DFT results

[r²SCAN] Ag5CuHg2Pd8 (space group #139): net magnetic moment μ = 0.00 μ_B/atom